Computed values

Within r²SCAN, NbMo2WO8 (space group No. 10) is found to have a heat of formation of -2.2 eV/atom.
Within r²SCAN, AuGeBi (space group No. 156) (remark: doubtful: it includes the strain energy of another functional's geometry) is found to have a heat of formation of 0.1 eV/atom.